Computed values

Calculations on Cd2SrWO6 (C2/m) with HSE06 yield a Debye temperature derived from elastic moduli of 314.5 K.